compound  system  functional  remark  O 1s XPS binding energy shift (initial-state approximation) referenced to the mean of all O sites in the defect-free film [eV]  initial-state ΔBE(O 1s) vs. the same atom without the defect [eV]
reduced-density amorphous InGaZnO₄ (ρ = 5.24 g cm⁻³)  O atom (bonded to 2 Ga and 1 Zn; 2.50 Å from the defect) at interstitial H (charge -1; as H on metal; nearest metals Ga at 1.6 Å, Zn at 1.8 Å, Ga at 3.0 Å, Zn at 3.2 Å and Ga at 3.3 Å)  DFT-r2SCAN  not checked against measurements; a learned potential made the glass; usually not the lowest form at this charge; without the cell's charged background, about 0.2 eV higher per unit of positive charge; with the core hole its sign may differ  0.18  0.14